[DFT-r2SCAN] CaFe3O4 (Pm-3m) (remark: doubtful: the cell and its end members may not have kept one structure): energy of mixing from CaO and FeO in the Fm-3m structure = 111.4 meV/atom